With DFT-PBEsol, we obtain for wurtzite AlN with Y on 16.7% of the cation sites ((0001) film at +3% biaxial strain, one quasi-random Al40Y8N48 cell, uniform polarization reversal through the layered hexagonal structure) (remark: not checked against measurements) a polarization switching barrier of 181.8 meV per formula unit and a ΔE between final and initial polarization states, E_final − E_initial, with dopants kept on their original sites of 1.9 meV per formula unit.